Crystal, Symmetry, Theory, Result
orthorhombic ZnCu3Y2, "Fmmm, orthorhombic", r²SCAN, interband ε2 at 3 eV 6.7; interband ε2 at 5 eV 4.7
monoclinic PtPdNa2O4, "P2/m, monoclinic", HSE06, calculated E_gap 2.8 eV
monoclinic VCaCsS4, "P2_1/m, monoclinic", r2SCAN+rVV10, me* along b 1.0 m_0; electron m* (∥ a) 2.4 m_0; me* (⊥ ab) 11 m_0
orthorhombic In4PtRhSr2, "Amm2, orthorhombic", r²SCAN, C11 96.6 GPa; C12 67.3 GPa; C13 32.6 GPa; C22 109 GPa; C23 38.7 GPa; C33 67.0 GPa
orthorhombic Zn3Rb2S4, "Ibam, orthorhombic", r²SCAN, "a-axis hole mass mh,a 1.7 m_0; mh* along b 2.0 m_0; hole mass parallel to the c-axis 4.3 m_0"
TiCoB, Pnma, r²SCAN, magnitude of e²qQ/h at the Co site 28.1 MHz; Co NQR frequency ν_NQR (highest line) 5.58 MHz; boron electric field gradient (Vzz) 0.24 ×10²¹ V/m²; asymmetry parameter η of the B EFG tensor 0.33; magnitude of e²qQ/h at the B site 0.238 MHz; B NQR frequency ν_NQR (highest line) 0.121 MHz
cubic GaIrRhMg, "F-43m, cubic", r²SCAN, "real part of the dielectric function at 633 nm -1.3; optical dielectric constant (imaginary part, 633 nm) 16"
trigonal Co2MgYGe2, "P-3m1, trigonal", r²SCAN, atomic volume 16 A^3/atom
orthorhombic BiTl2SbSe4, "Imma, orthorhombic", r2SCAN+rVV10, minimum Sb–Se interatomic distance 2.92 angstrom; minimum Bi–Se interatomic distance 2.96 angstrom; minimum Tl–Se interatomic distance 3.16 angstrom
SrCu2Se2, P-3m1, r2SCAN shifted to the HSE06 gap, long-wavelength refractive index 2.72; optical permittivity ε_opt 7.40; n at 589 nm 3.03; Δn (long-wavelength limit) 0.017; Δn(589 nm) 0.062; direct absorption onset at α = 1 μm⁻¹ 1.71 eV
Ca5Au2Sn, I4/mcm, r²SCAN, interband ε2 at 3 eV 5.2; interband ε2 at 5 eV 5.5
cubic ZnAuAgMn, "F-43m, cubic", r²SCAN, interband ε2 at 3 eV 6.8; interband ε2 at 5 eV 6.8
InVF2, R-3m, r2SCAN+U+rVV10, plasma energy 5.92 eV; √⟨v_F²⟩ 12.2 ×10⁵ m/s; resistivity–mean free path product (ρλ) 18.9 ×10⁻¹⁶ Ω m²; minimum plasma energy ħω_p 0.46 eV; maximum Drude plasma frequency 7.24 eV; product of resistivity and electron mean free path along the most favourable axis 12.7 ×10⁻¹⁶ Ω m²
tetragonal Al2BeSe4, "I-4, tetragonal", r²SCAN, "bulk/shear modulus ratio 1.54; speed of sound (longitudinal) 4.89 km/s; transverse acoustic velocity 2.88 km/s; average acoustic velocity 3.20 km/s; Debye temp. 337 K; κL,min 0.75 W/mK"
La4AsTe2S, P2/m, r2SCAN+rVV10, plasma energy 2.87 eV; √⟨v_F²⟩ 4.71 ×10⁵ m/s; resistivity–mean free path product (ρλ) 29.9 ×10⁻¹⁶ Ω m²; minimum plasma energy ħω_p 2.27 eV; maximum Drude plasma frequency 3.21 eV; product of resistivity and electron mean free path along the most favourable axis 24.6 ×10⁻¹⁶ Ω m²
monoclinic VCs3O3S, "P2_1/m, monoclinic", r2SCAN+rVV10, atomic volume 25 A^3/atom